| Formula | Symmetry | Theory | Long-wavelength refractive index | High-frequency dielectric constant ε∞ | Real refractive index (589 nm) | Birefringence in the long-wavelength limit | Birefringence Δn at 589 nm | Abbe's number |
|---|---|---|---|---|---|---|---|---|
| Ca3Cu2O4Cl2 | I4/mmm | r2SCAN shifted to the HSE06 gap | 2.12 | 4.51 | 2.26 | 0.389 | 0.535 | 9.4 |
| K2LiBaBr5 | Cmc21 | r2SCAN+rVV10 shifted to the HSE06 gap | 1.75 | 3.06 | 1.78 | 0.015 | 0.015 | 35 |
| RbTbGeBr6 | P312 | r2SCAN+rVV10 shifted to the HSE06 gap | 1.92 | 3.68 | 1.99 | 0.043 | 0.057 | 18 |
| Ba(OH)F | Pmn21 | r2SCAN shifted to the HSE06 gap | 1.54 | 2.37 | 1.55 | 0.017 | 0.020 | 62 |